Calculated properties

Formula; Space group; System; Functional; Remark; Result
MgZn₄SSe₄; R3m, no. 160; -; B3LYP+D3(BJ); -; "calculated largest Eg near the Fermi energy 2.895 eV; calculated gap between the highest occupied and lowest unoccupied levels 2.895 eV"
W₂Mo₂SSe₇; P3m1, no. 156; Nb-for-W substitution (Nb_W) (site 2 of 2), 1 in 6; SevenNet-l3i5 (machine-learned potential); doubtful: it includes the strain energy of another functional's geometry; substitution energy E_sub -0.55 eV
Mn2SSe; R-3m; neutral Se-on-S antisite, 28-atom cell; PBEsol; -; "mean outward NN displacement Δr around the defect 0.108 angstrom; max. displacement of host atoms 0.113 angstrom"
magnesium zinc oxide (Mg₄ZnO₅); -; (100) film, about 13 Å thick ({211} on the underlying cubic axes), with Sn for the outermost Mg; HSE06@PBE; -; ionization energy 6.60 eV
Y3Sc2InN6; P2/m; Sr substituting for Sc, 1 in 4; r2SCAN; -; "lattice parameter a 5.896 angstrom; unit-cell edge length b 3.401 angstrom; length of lattice vector c 8.314 angstrom; mean dopant–neighbour distance over the 6 closest atoms 2.543 angstrom; change in cell volume per atom 3.969 %"
intermetallic TiWAl₆; P4/mmm, no. 123; Fe-for-W substitution (Fe_W), 1 in 4; r2SCAN; -; "lattice parameter a 3.802 angstrom; length of lattice vector c 8.338 angstrom; mean dopant–neighbour distance over the 12 closest atoms 2.758 angstrom; change in cell volume per atom -0.444 %"
AlNbAs2Br2; Pm; sheet, 2 layers; MS2; -; calculated lowest direct band-gap energy E_dir 0.513 eV
strontium calcium platinum oxide (SrCaPt₃O₈); R3m, no. 160; -; SevenNet-0 (machine-learned potential); -; mean atomic volume 14.2 Å³ per atom
4Hc-TaSe2; P63mc; -; LDA; doubtful; mean density of states in a window of roughly ±0.4 eV centred on EF 0.647 states/eV per atom
ε-FeSi; P213; (001) surface, 4.4 Å film; PET-MAD-S 1.6 (machine-learned potential); -; surface formation energy 2.71 J m-2
Sn₂Ge₂Se₃Te; Pm, no. 6; -; B3PW91; -; calculated electronic band gap 1.43 eV
GeSc₂S₄; I4̄m2, no. 119; -; PBE; -; directionally averaged hole effective mass (harmonic mean) 0.227 m_0
tantalum niobium phosphide (Ta₂NbP₃); P6̄2m, no. 189; -; PBEsol; -; bulk modulus B0 211 GPa
GaAlNP; R3m; (11-20) surface, 5.1 Å film; PBEsol; -; "mean nearest-neighbor separation 1.916 angstrom; film thickness measured between the outermost atomic centers 4.115 angstrom; separation of the closest pair of atoms 1.714 angstrom"
ScNbSi2; Pmn21; -; PET-OMat-S+D3(BJ) (machine-learned potential); -; "GH 95.12 GPa; Young's modulus E in the Hill approximation 234.1 GPa"
InSbSeTe₂; R3m, no. 160; sheet, 2 layers; PET-OMAD-S+D3(BJ) (machine-learned potential); -; cleavage energy 0.76 J m-2